[r²SCAN] monoclinic tantalum platinum boride (TaPt2B) (P21/m, no. 11): volume per atom = 13 Å^3/atom